Cl-terminated α-cristobalite SiO2(101) (4.9 Cl nm⁻²), etch step (*O)3SiCl + HF(g) + HF(g) → (*O)2SiClF + *OH + HF(g) (HF breaking the Si-O back bond, with a second HF as the proton's relay), 1.63 nm² cell
functional: HSE06-D3(BJ)//r2SCAN+rVV10
remark: r2SCAN+rVV10 missed its lab check on barriers
barrier height ΔE‡ above the adsorbed pre-reaction complex: 1.02 eV
E(TS) − E(separated reactants): 0.50 eV
energy barrier for the reverse reaction, starting from an intermediate: 0.13 eV

β-Si3N4(0001) with 6.0 F and 6.0 NH per nm², etch step (*N)2SiF2 + CF4(g) → (*N)SiF3 + *N(CF3) (CF4 breaking the Si-N back bond; once the site has reacted with 1 HF; the site also has a dative bond to *NH2), 1.50 nm² cell
functional: rev-vdW-DF2//r2SCAN+rVV10
remark: r2SCAN+rVV10 missed its lab check on barriers
barrier height ΔE‡ above the adsorbed pre-reaction complex: 3.04 eV
E(TS) − E(separated reactants): 2.88 eV
backward barrier: 2.61 eV
Ea,overall (largest value of later-state energy minus earlier-state energy): 3.04 eV

Si(100)-(2×1), with one Br on each dimer atom, etch step (*Si)2(*SiBr)SiBr + F(g) → (*Si)2SiBrF + *SiBr• (F• breaking the Si-Si dimer bond), 1.18 nm² cell
functional: r2SCAN+rVV10
remark: this method missed its lab check on barriers; a barrierless path may exist; a lower path may exist; its electronic state is in doubt; other bonds change too; semilocal DFT tends to lower or remove radicals' barriers; the etchant has already bound at the start; the path was followed in a higher electronic state; the saddle may be that of another motion
energy barrier from the start of the reaction path: 0.55 eV
energy of the transition state relative to the isolated reactants: -2.66 eV